First-principles data

Ba₂Al₇Ge [P4̄m2] by PET-OMat-S (machine-learned potential) => G_VRH 26.14 GPa, Hill-averaged Young's modulus 66.96 GPa, single-crystal elastic constant C11 74.12 GPa, single-crystal elastic constant C12 34.97 GPa, single-crystal elastic constant C13 38.98 GPa, single-crystal elastic constant C33 85.61 GPa
manganese(II) oxide [Cmc2₁] by r²SCAN => theoretical bandgap energy 0.65 eV [observed: MnO (manganosite, Fm-3m): band gap 3.6 eV]
Sb3AlNAs3 [Cm] by r²SCAN (remark: doubtful: it relaxed to a cell whose proportions differ from the given one's by over 8%) => theoretical bandgap energy 0.39 eV
Nb₂TiMo [C2/m] by r²SCAN+SOC => electronic DOS in a window of about ±0.2 eV centered on the Fermi energy 1.218 states/eV per atom, ⟨v_F⟩ 4.500 10⁵ m/s
BaCuSnSb [Cmcm] by r²SCAN => minimum optical phonon frequency ω_min at the Γ point (imaginary modes negative) 32.63 1/cm
IrRhZnSi [F4̄3m] by PET-MAD-S 1.6 (machine-learned potential) => aggregate compressional wave velocity V_P 5.235 km/s, S-wave velocity of the polycrystalline material 2.623 km/s, Debye temperature Θ_D from the average sound velocity 373.2 K
LaRhBiO6 [P312] by r²SCAN => theoretical bandgap energy 0.00 eV
In₂Hf₂O₇ [C2/m] by r²SCAN => average volume per atom 15.0 Å³ per atom
RbAuICl [R3m] by evGW@r²SCAN => theoretical minimum direct band gap 7.137 eV
Au₂AgZn [P4/mmm] by r²SCAN+D3(BJ)-ATM => average volume per atom 16.3 Å³ per atom
MgAg₂GeS₄ [P4̄2m], constrained to the MgAg₂SnS₄ lattice by HSE => theoretical minimum direct band gap 1.826 eV
B20 RuGe, -0.5% [110] uniaxial strain by r²SCAN => ρ 10.11 g/cm³, mean distance to the closest neighbouring atom 2.447 Å, minimum distance from Ru to its nearest neighbors 2.445 Å, longest Ru–neighbour distance in the first coordination sphere 2.975 Å, mean ε_trans 0.144 %